{"compound": "H diffusion along the coincidence interface of Rh(111) with Al-terminated α-Al2O3(0001)", "system": "coincidence-site match of 3:1 surface cells, θ = 30°, Al2O3 strain -2.2%, -2.2%", "method": "DFT (PBEsol)", "remark": "the same calculation in r2SCAN missed its lab check; an idealized interface; the cell's two interfaces act on each other across the thin layer", "relative energy of substitutional H, referenced to the most stable H state there [eV]": 0.62, "energy of interstitial H above the most favourable H configuration there [eV]": 0.00}
{"compound": "H diffusion along the Σ3 (111)[1-10] symmetric tilt grain boundary in bcc Mo", "method": "DFT (PBEsol)", "remark": "the same calculation in r2SCAN missed its lab check", "relative energy of substitutional H, referenced to the most stable H state there [eV]": 1.04, "energy of interstitial H above the most favourable H configuration there [eV]": 0.00}